ZnSnWSe₅ (zinc tin tungsten selenide) (space group P1) | r2SCAN+rVV10 | total magnetic moment per atom: 0.00 μB/atom
Cr2InC (space group P63/mmc) | r²SCAN | total magnetic moment per atom: 0.00 μB/atom
V₂BaO₂F₈ (space group P622) | HSE | total magnetic moment per atom: 0.00 μB/atom
SrSc₂S₄ (strontium scandium sulfide) (space group P2₁/m) | r²SCAN | total magnetic moment per atom: 0.00 μB/atom
Al₃BO₆ (space group P1̄) | r²SCAN | total magnetic moment per atom: 0.00 μB/atom
intermetallic YNbCo (space group Pnma) | r²SCAN | total magnetic moment per atom: 0.00 μB/atom
WPN₃ (space group R3m) | r2SCAN+rVV10 | total magnetic moment per atom: 0.00 μB/atom
intermetallic MoMn (space group Pm3̄m) | r²SCAN | total magnetic moment per atom: 0.71 μB/atom
Ba₆Si₂OS (space group C2/m) | r2SCAN+rVV10 | total magnetic moment per atom: 0.00 μB/atom
NbN2 (space group Cmce) | r²SCAN | total magnetic moment per atom: 0.00 μB/atom
Mn₆Nb₆Ge₄BSb (space group P6̄2m) | r²SCAN | total magnetic moment per atom: 0.00 μB/atom
Ga₂N (gallium nitride) (space group R3̄m) | r²SCAN | total magnetic moment per atom: 0.00 μB/atom
ScFeSb₂O₆ (space group P1̄) | r2SCAN+U+rVV10 | total magnetic moment per atom: 0.00 μB/atom
Ir6Ge (space group C2/m) | r²SCAN | total magnetic moment per atom: 0.00 μB/atom
Ti₆Pb₅GeO₁₈ (space group P4mm) | r2SCAN+rVV10 | total magnetic moment per atom: 0.00 μB/atom
ZrSnO₃ (zirconium tin oxide) (space group R3̄) | r2SCAN+rVV10 | total magnetic moment per atom: 0.00 μB/atom
LiK₂RbGe₃Si (space group Pnma) | r²SCAN | total magnetic moment per atom: 0.00 μB/atom
NiTiMoO₆ (nickel titanium molybdenum oxide) (space group Pbcn) | r²SCAN | total magnetic moment per atom: 0.00 μB/atom
Mn4Al2B4PoO12 (space group I-42m) | r2SCAN+U | total magnetic moment per atom: 0.00 μB/atom
VNi₃P₃ (vanadium nickel phosphide) (space group C2/m) | r2SCAN+rVV10 | total magnetic moment per atom: 0.00 μB/atom
CoThCl₆ (cobalt thorium chloride) (space group C2/c) | HSE06+D3 (remark: the magnetic order is undecided) | total magnetic moment per atom: 0.38 μB/atom
Bi₂ZnFeTe₅ (bismuth zinc iron telluride) (space group P3̄m1) | HSE06+D3 (remark: the magnetic order is undecided) | total magnetic moment per atom: 0.44 μB/atom
Fe₂Nb₄O₁₃ (iron niobium oxide) (space group P1̄) | r2SCAN+U+rVV10 | total magnetic moment per atom: 0.00 μB/atom
InAlS₂ (indium aluminum sulfide) (space group I4̄m2) | rev-vdW-DF2 | total magnetic moment per atom: 0.00 μB/atom
Cr₄Si₃ (chromium silicide) (space group P2/m) | r²SCAN (remark: the magnetic order is undecided) | total magnetic moment per atom: 0.00 μB/atom
SrNbWO₆ (strontium niobium tungsten oxide) (space group Pmn2₁) | r²SCAN | total magnetic moment per atom: 0.00 μB/atom
TaBeB (tantalum beryllium boride) (space group P6̄2m) | r²SCAN | total magnetic moment per atom: 0.00 μB/atom
Cu₂Zn₂O₃ (copper zinc oxide) (space group Pc) | r²SCAN | total magnetic moment per atom: 0.00 μB/atom
InB (space group P-3m1) | r²SCAN | total magnetic moment per atom: 0.00 μB/atom
Mg₅B₂ (magnesium boride) (space group R3̄m) | r²SCAN | total magnetic moment per atom: 0.00 μB/atom
Mo₅Si₂ (molybdenum silicide) (space group I4̄m2) | r²SCAN | total magnetic moment per atom: 0.00 μB/atom
Cu₂Be₂O₅ (copper beryllium oxide) (space group P222₁) | r²SCAN | total magnetic moment per atom: 0.00 μB/atom